* monoclinic ZrO$_{2}$, C$_\text{O}$, charge -1, spin 1/2, on the O site with 4 Zr at a mean 2.21 Å, about C1 symmetry, nucleus: Zr with 6 O at 2.07 to 2.32 Å and 1 C at 2.19 Å, 2.19 Å from the atom with the most spin: DD-PBE0 on HSE06 geometries (remark: this charge is never the stable one; the isotropic part is numerically unsure by about 3 MHz; the isotropic part lacks core polarization) isotropic ⁹¹Zr hyperfine coupling a -36.0 MHz
* monoclinic HfZrO$_{4}$ in Pc, C$_\text{O}$, polar orthorhombic phase, Hf and Zr in alternate (001) planes, charge +1, spin 1/2, on the O site with 2 Hf and 2 Zr at a mean 2.19 Å, about C1 symmetry, nucleus: Zr with 7 O at 2.04 to 2.27 Å, 4.52 Å from the atom with the most spin: hybrid DFT (HSE06) (remark: this charge is never the stable one; the isotropic part is numerically unsure by about 3 MHz; the isotropic part lacks core polarization) isotropic ⁹¹Zr hyperfine coupling a -7.98 MHz